Formula	Space group	Case	Method	Remark	Result
Sr₃InO	Pm3̄m, #221	substitutional tin on the indium site (SnIn), 1 in every 7 substituted	HSE06	doubtful: the average over energy may be far from the value at the Fermi level itself, and can even change the other way	average DOS within approximately ±0.4 eV of the Fermi level 0.506 states/eV per atom
BeAg₂SiTeSe₃	P1, #1	-	PBEsol	-	Poisson's ratio from the Hill-averaged bulk and shear moduli 0.353; polycrystalline P-wave velocity 3.970 km s⁻¹; isotropic aggregate VS 1.892 km s⁻¹; θD from the mean sound velocity 222.7 K
La₅Ag₄Cu	P4/mmm, #123	(110) surface, 10.4 Å slab	HSE06	-	average DOS within approximately ±0.2 eV of the Fermi level 0.828 states/eV per atom
β-Y₂Si₂O₇	C2/m, #12	substitutional silver on the yttrium site (AgY), doped with 25% silver	DD-RSH-CAM	-	calculated widest DOS gap near the Fermi level EF 3.667 eV; calculated gap between the highest occupied and lowest unoccupied levels 3.559 eV; total magnetic moment per cell 2 Bohr magnetons; max. atomic spin moment ms 0.979 Bohr magnetons
In₂S₂Se	R3̄m, #166	sheet, number of layers: 1	LDA	-	direction-averaged hole mass mh (harmonic mean) 0.563 m0
Ni₂Cu₃Al₃	P6̄2m, #189	(101̄0) surface, 11.2 Å slab	PBEsol	-	average DOS within approximately ±0.2 eV of the Fermi level 0.482 states/eV per atom
CaLa₂SnN	P2/m, #10	substitutional sulfur on the nitrogen site (SN), 1 in every 6 substituted	r²SCAN+D3(BJ)-ATM	-	average DOS within approximately ±0.4 eV of the Fermi level 0.532 states/eV per atom
MnPt2Sn4	R-3m	(0001) surface, 9.1 Å film	r²SCAN	-	average DOS within approximately ±0.2 eV of the Fermi level 0.394 states/eV per atom; degree of spin polarisation around EF 34.80 %; max. atomic spin moment ms 4.075 Bohr magnetons
Li₃Ag₄Au₄	Cm, #8	-	OFR2	-	average DOS within approximately ±0.4 eV of the Fermi level 0.260 states/eV per atom
Y3Au4Si4	Immm	neutral Si-on-Au antisite (4-fold site), 33-atom cell	r²SCAN	-	mean outward relaxation of the nearest neighbours around the defect -0.026 Å; largest displacement magnitude among host-lattice atoms 0.062 Å
Ta3NbP8	P1	-	HSE06	-	calculated E_gap 0.0 eV
W₂RuPt	I4/mmm, #139	(100) surface, 5.8 Å slab	PET-OMat-S (machine-learned potential)	-	surface energy σ 3.2 J/m²
ScRu₂P₂	I4/mmm, #139	-	PET-OMat-S (machine-learned potential)	-	lowest zone-center optical phonon frequency (negative if imaginary) 112.6 cm-1
Hf₅ZrC₃O₂	P1, #1	-	MACE-MPA-0 (machine-learned potential)	-	atomic volume 13 Å^3/atom
ordered Zr₁.₅Ti₁.₅CN₂	Pmm2, #25	-	HSE03	-	average DOS within approximately ±0.4 eV of the Fermi level 0.278 states/eV per atom
ordered Cd₀.₅Hg₀.₅S	R3̄m, #166	(101̄0) surface, 7.1 Å slab	r²SCAN	-	electron affinity (EA) 4.6 eV